Crystal, System, Method, Remark, Result
Ni at the coincidence interface of Cu(111) with O-terminated α-quartz SiO2(0001), "one solute atom per 0.66 nm², matched at 4:1 surface cells, rotated by 0°, SiO2 strained by 2.8% and 2.8%", DFT (r2SCAN), "this method missed its lab check; an idealized interface, with no sites tried inside the SiO2; the conductor would break within itself first; the bare oxygen-rich face may have a lower form", "free-surface minus interface segregation energy per solute atom (Rice-Wang, negative = embrittling), with the solute on the Cu fracture surface -0.08 eV; ΔW_sep (solute on the Cu fracture surface) -0.02 J/m²"
Ta-doped Σ17(410)[001] symmetric tilt grain boundary in fcc Cu, 1 solute atom per 0.79 nm², DFT (PBEsol), only its sign in r2SCAN was checked against measurements, "solute-induced change in the work of separation per solute atom in the Rice-Wang model, lowest-energy site on either fracture surface (negative = embrittling) 0.69 eV"
Ru substituting for Si at the coincidence interface of Si-terminated CoSi2(111) with β-Si3N4(0001), "one solute atom per 0.49 nm², matched at 4:1 surface cells, rotated by 0°, Si3N4 strained by -1.2% and -1.2%", DFT (PBEsol), "the same calculation in r2SCAN missed its lab check; an idealized interface, with no sites tried inside the Si3N4; depends on the coverage, as the cell is narrow; the fracture surfaces are metastable", "Δ(2γ_int) per solute atom in the Rice-Wang model, solute on the CoSi2 fracture surface (negative = embrittling) -0.39 eV"
Mg on the Si site at the (113) twin boundary in C54 TiSi2, "areal solute density 1/0.72 nm⁻², indices referred to a cell with a < b < c", DFT (PBEsol), not checked against measurements; the fracture surfaces are metastable, "solute-induced change in the work of separation per solute atom in the Rice-Wang model, lowest-energy site on either fracture surface (negative = embrittling) -0.25 eV"
Re at the coincidence interface of Cu(111) with bcc Ta(110), "Γ = 1/0.78 atoms/nm², 14:10 interface supercell, twisted by 10.2°, Ta lattice strained 3.1% and -2.7%", DFT (r2SCAN), "this method missed its lab check; an idealized interface, with no sites tried inside the Ta; the conductor would break within itself first", "free-surface minus interface segregation energy per solute atom (Rice-Wang, negative = embrittling), with the solute on the Cu fracture surface 1.51 eV; ΔW_sep (solute on the Cu fracture surface) 0.31 J/m²"
P at the coincidence interface of Ru(0001) with TiN(001), "one solute atom per 1.01 nm², matched at 16:11 surface cells, rotated by 4.3°, TiN strained by 3.1% and -0.2%", RPBE, "the same calculation in r2SCAN missed its lab check; an idealized interface, with no sites tried inside the TiN", "Δ(2γ_int) per solute atom in the Rice-Wang model, solute on the TiN fracture surface (negative = embrittling) 1.53 eV"
C at the coincidence interface of Ru(0001) with β-Si3N4(0001), "one impurity atom per 1.58 nm², near-coincidence match of 25:3 surface cells, in-plane rotation 30°, misfit accommodated by straining Si3N4 2.6% and 2.6%", RPBE, "the same calculation in r2SCAN missed its lab check; an idealized interface, with no sites tried inside the Si3N4; the fracture surfaces are metastable; includes a transfer of charge that parted faces wouldn't have", "Δ(2γ_int) per solute atom in the Rice-Wang model, solute on the Si3N4 fracture surface (negative = embrittling) 0.80 eV"
In atom at the [1-100]-axis symmetric tilt grain boundary on the (11-21) plane of hcp Ru, 1 solute atom per 0.84 nm², RPBE, only its sign in r2SCAN was checked against measurements, "solute-induced change in the work of separation per solute atom in the Rice-Wang model, lowest-energy site on either fracture surface (negative = embrittling) -2.38 eV"
interstitial O at the coincidence interface of tetragonal MoSi2(110) with N-terminated TiN(111), "one solute atom per 0.71 nm², matched at 4:9 surface cells, rotated by 0.1°, TiN strained by 0.9% and 0.6%", RPBE, "the same calculation in r2SCAN missed its lab check; an idealized interface, with no sites tried inside the TiN; the fracture surfaces are metastable", "Δ(2γ_int) per solute atom in the Rice-Wang model, solute on the MoSi2 fracture surface (negative = embrittling) -2.37 eV"
Sn segregant at the N-terminated Ir(111)/TiN(111) coincidence interface, "one impurity atom per 1.02 nm², near-coincidence match of 16:13 surface cells, in-plane rotation 13.9°, misfit accommodated by straining TiN 0.8% and 0.8%", RPBE, "the same calculation in r2SCAN missed its lab check; an idealized interface, with no sites tried inside the TiN", "Δ(2γ_int) per solute atom in the Rice-Wang model, solute on the TiN fracture surface (negative = embrittling) -0.63 eV"
Y-doped Σ11 (332)[1-10] symmetric tilt grain boundary in bcc Mo, 1 solute atom per 0.93 nm², DFT (PBEsol), only its sign in r2SCAN was checked against measurements, "ΔW_sep per solute atom (Rice-Wang), as-cleaved solute site, negative for embrittlement -1.08 eV"
scandium at the coincidence-lattice interface of molybdenum (110) with the nitrogen-terminated (111) face of TiN, "one impurity atom per 0.98 nm², near-coincidence match of 14:13 surface cells, in-plane rotation 0.8°, misfit accommodated by straining TiN 0.2% and -2.7%", DFT (r2SCAN), "this method missed its lab check; an idealized interface, with no sites tried inside the TiN; the fracture surfaces are metastable", "Δ(2γ_int) per solute atom in the Rice-Wang model, solute on the TiN fracture surface (negative = embrittling) -2.96 eV; solute effect on work of separation, ΔW_sep per unit area, solute on the TiN cleavage surface -0.48 J/m²"
zinc at the coincidence-lattice interface between the (001) faces of Cu and TiN, "one impurity atom per 0.83 nm², near-coincidence match of 13:9 surface cells, in-plane rotation 33.7°, misfit accommodated by straining TiN 1.5% and 1.5%", RPBE, "the same calculation in r2SCAN missed its lab check; an idealized interface, with no sites tried inside the TiN", "Δ(2γ_int) per solute atom in the Rice-Wang model, solute on the TiN fracture surface (negative = embrittling) 1.11 eV"
Zn substituting for Sc at the Σ5 (310)[001] symmetric tilt grain boundary in L12 Al3Sc, one solute atom per 1.06 nm², RPBE, not checked against measurements, "solute-induced change in the work of separation per solute atom in the Rice-Wang model, lowest-energy site on either fracture surface (negative = embrittling) -0.51 eV"
O interstitial at the coincidence-lattice interface between C54 TiSi2(001) and N-terminated TiN(111), "interfacial area of 1.38 nm² per solute, 7:19 surface-cell matching, rotated 4.2°, strains of -3.1% and -3.6% applied to TiN, a the shortest and c the longest lattice axis", DFT (PBEsol), "the same calculation in r2SCAN missed its lab check; an idealized interface, with no sites tried inside the TiN; may depend strongly on the coverage; the fracture surfaces are metastable; the conductor would break within itself first", "Δ(2γ_int) per solute atom in the Rice-Wang model, solute on the TiN fracture surface (negative = embrittling) 3.47 eV"
V segregant at the O-terminated Mo(110)/SiO2(0001) coincidence interface (SiO2 as α-quartz), "one impurity atom per 1.19 nm², near-coincidence match of 17:6 surface cells, in-plane rotation 4.7°, misfit accommodated by straining SiO2 -0.9% and -4.3%", DFT (r2SCAN), "this method missed its lab check; an idealized interface, with no sites tried inside the SiO2; the partner has distorted; the conductor would break within itself first; the fracture surfaces are metastable; the bare oxygen-rich face may have a lower form", "free-surface minus interface segregation energy per solute atom (Rice-Wang, negative = embrittling), with the solute on the Mo fracture surface 0.47 eV; ΔW_sep (solute on the Mo fracture surface) 0.06 J/m²"
Ti substituting for Si at the coincidence interface of tetragonal MoSi2(110) with β-Si3N4(0001), "one solute atom per 0.53 nm², matched at 3:1 surface cells, rotated by 29.9°, Si3N4 strained by 3.1% and 2.8%", RPBE, "the same calculation in r2SCAN missed its lab check; an idealized interface, with no sites tried inside the Si3N4; the fracture surfaces are metastable", "Δ(2γ_int) per solute atom in the Rice-Wang model, solute on the MoSi2 fracture surface (negative = embrittling) 0.45 eV"
Sc segregant at the coincidence interface between Cu(111) and β-Si3N4(0001), "one impurity atom per 0.50 nm², near-coincidence match of 9:1 surface cells, in-plane rotation 0°, misfit accommodated by straining Si3N4 -0.3% and -0.3%", DFT (r2SCAN), "this method missed its lab check; an idealized interface, with no sites tried inside the Si3N4; the conductor would break within itself first; the fracture surfaces are metastable", "free-surface minus interface segregation energy per solute atom (Rice-Wang, negative = embrittling), with the solute on the Cu fracture surface 0.83 eV; ΔW_sep (solute on the Cu fracture surface) 0.27 J/m²"
interstitial O at the coincidence interface of B20 CoSi(001) with O-terminated α-quartz SiO2(0001), "one impurity atom per 1.54 nm², near-coincidence match of 8:7 surface cells, in-plane rotation 0°, misfit accommodated by straining SiO2 2.9% and 1.8%", DFT (PBEsol), "the same calculation in r2SCAN missed its lab check; an idealized interface, with no sites tried inside the SiO2; the partner has distorted; the host has moments that may be an artifact; the interface was relaxed in a higher electronic state; the conductor would break within itself first; the fracture surfaces are metastable; the bare oxygen-rich face may have a lower form", "Δ(2γ_int) per solute atom in the Rice-Wang model, solute on the CoSi fracture surface (negative = embrittling) -0.14 eV"
interstitial N at the metastable form of the coincidence interface of NiAl(110) with N-terminated wurtzite AlN(000-1), "one impurity atom per 0.93 nm², near-coincidence match of 8:11 surface cells, in-plane rotation 12.4°, misfit accommodated by straining AlN 3.7% and -2.7%", DFT (r2SCAN), "this method missed its lab check; an idealized interface, with no sites tried inside the AlN; the clean interface may be only metastable; may depend strongly on the coverage; the conductor would break within itself first; the fracture surfaces are metastable; includes a transfer of charge that parted faces wouldn't have", "Δ(2γ_int) per solute atom in the Rice-Wang model, solute on the AlN fracture surface (negative = embrittling) 0.27 eV; solute effect on work of separation, ΔW_sep per unit area, solute on the AlN cleavage surface 0.05 J/m²"
N-doped Σ5 (310)[001] symmetric tilt grain boundary of bcc W, 1 solute atom per 0.79 nm², DFT (PBEsol), only its sign in r2SCAN was checked against measurements, "solute-induced change in the work of separation per solute atom in the Rice-Wang model, lowest-energy site on either fracture surface (negative = embrittling) -1.34 eV"
S at the coincidence-site interface formed by Ru(0001) and 3C-SiC(111) with Si termination, "one impurity atom per 0.76 nm², near-coincidence match of 4:3 surface cells, in-plane rotation 30°, misfit accommodated by straining SiC 1.4% and 1.4%", DFT (PBEsol), "the same calculation in r2SCAN missed its lab check; an idealized interface, with no sites tried inside the SiC; includes a transfer of charge that parted faces wouldn't have", "Δ(2γ_int) per solute atom in the Rice-Wang model, solute on the SiC fracture surface (negative = embrittling) -3.42 eV"
Ta segregant at the coincidence interface between Ir(111) and β-Si3N4(0001), "one impurity atom per 1.60 nm², near-coincidence match of 25:3 surface cells, in-plane rotation 30°, misfit accommodated by straining Si3N4 3.2% and 3.2%", RPBE, "the same calculation in r2SCAN missed its lab check; an idealized interface, with no sites tried inside the Si3N4; the fracture surfaces are metastable; includes a transfer of charge that parted faces wouldn't have", "Δ(2γ_int) per solute atom in the Rice-Wang model, solute on the Si3N4 fracture surface (negative = embrittling) 3.39 eV"
Ru replacing Si at the coherent interface between C54-TiSi2(001) and O-terminated α-quartz SiO2(0001), "interfacial area of 0.59 nm² per solute, 1:1 surface-cell matching, rotated 0.1°, strains of -2.9% and -3.4% applied to SiO2, a the shortest and c the longest lattice axis", DFT (PBEsol), "the same calculation in r2SCAN missed its lab check; an idealized interface, with no sites tried inside the SiO2; may depend strongly on the coverage; the conductor would break within itself first; the fracture surfaces are metastable; the bare oxygen-rich face may have a lower form", "Δ(2γ_int) per solute atom in the Rice-Wang model, solute on the TiSi2 fracture surface (negative = embrittling) -0.39 eV"
P at the coincidence interface of Mo(110) with two sheets of graphene, "one solute atom per 1.12 nm², matched at 16:22 surface cells, rotated by 6.2°, graphene strained by -0.1% and -2.6%", rev-vdW-DF2, "the same calculation in r2SCAN missed its lab check; an idealized interface, with no sites tried inside the graphene", "free-surface minus interface segregation energy per solute atom (Rice-Wang, negative = embrittling), with the solute on the Mo fracture surface -0.47 eV"
H at the coincidence interface of W(001) with TiN(001), "one solute atom per 0.80 nm², matched at 8:9 surface cells, rotated by 45°, TiN strained by -0.2% and -0.2%", RPBE, "the same calculation in r2SCAN missed its lab check; an idealized interface, with no sites tried inside the TiN", "Δ(2γ_int) per solute atom in the Rice-Wang model, solute on the TiN fracture surface (negative = embrittling) 0.51 eV"
Co on the W site at the coincidence interface between tetragonal WSi2(110) and Ti-terminated TiN(111), "one impurity atom per 0.71 nm², near-coincidence match of 4:9 surface cells, in-plane rotation 0.2°, misfit accommodated by straining TiN 1.2% and 0.4%", RPBE, "the same calculation in r2SCAN missed its lab check; an idealized interface, with no sites tried inside the TiN; the conductor would break within itself first", "Δ(2γ_int) per solute atom in the Rice-Wang model, solute on the WSi2 fracture surface (negative = embrittling) -0.56 eV"
F interstitial at the coincidence-site-lattice interface between IrAl(110) and O-terminated α-SiO2(0001) (quartz), "one impurity atom per 1.27 nm², near-coincidence match of 10:6 surface cells, in-plane rotation 0°, misfit accommodated by straining SiO2 1.4% and -0.6%", RPBE, "the same calculation in r2SCAN missed its lab check; an idealized interface, with no sites tried inside the SiO2; the partner has distorted; the conductor would break within itself first; the fracture surfaces are metastable; the bare oxygen-rich face may have a lower form", "Δ(2γ_int) per solute atom in the Rice-Wang model, solute on the IrAl fracture surface (negative = embrittling) -1.78 eV"
fcc Ir Σ7 (321)[-111] symmetrical tilt boundary containing Ta, 1 solute atom per 0.83 nm², RPBE, only its sign in r2SCAN was checked against measurements, "ΔW_sep per solute atom (Rice-Wang), as-cleaved solute site, negative for embrittlement 0.28 eV"
O impurity at the Σ5 (210)[001] symmetric tilt grain boundary in face-centered cubic Al, 1 solute atom per 0.89 nm², DFT (r2SCAN), only its sign was checked against measurements, "solute-induced change in the work of separation per solute atom in the Rice-Wang model, lowest-energy site on either fracture surface (negative = embrittling) -0.32 eV; change in work of separation per unit area (solute at its most stable site on either fracture surface) -0.06 J/m²"
ruthenium at the coherent interface between copper (111) and bilayer hexagonal BN, "one impurity atom per 0.66 nm², near-coincidence match of 1:1 surface cells, in-plane rotation 0°, misfit accommodated by straining BN 0.7% and 0.7%", RPBE+D4, "the same calculation in r2SCAN missed its lab check; an idealized interface, with no sites tried inside the BN; includes a transfer of charge that parted faces wouldn't have", "Δ(2γ_int) per solute atom in the Rice-Wang model, solute on the BN fracture surface (negative = embrittling) 4.22 eV"
Al3Sc(111)/O-terminated α-quartz SiO2(0001) coincidence interface with Ni substituted on Sc sites, "one impurity atom per 0.87 nm², near-coincidence match of 3:4 surface cells, in-plane rotation 30°, misfit accommodated by straining SiO2 1.7% and 1.7%", RPBE, "the same calculation in r2SCAN missed its lab check; an idealized interface, with no sites tried inside the SiO2; the partner has distorted; a lower structure may exist; the conductor would break within itself first; the fracture surfaces are metastable; the bare oxygen-rich face may have a lower form", "Δ(2γ_int) per solute atom in the Rice-Wang model, solute on the Al3Sc fracture surface (negative = embrittling) -0.49 eV"